Calculated properties

compound & symmetry & case & method & energy relative to the unstrained cell [meV/atom] & mean in-plane stress, positive in tension [GPa] \\
\hline
In$_4$GaAs$_2$Sb$_3$ & Cm & +1.5% biaxial strain parallel to (100), zero out-of-plane strain & PET-OMAD-S (machine-learned potential) & 4.633 & 1.557 \\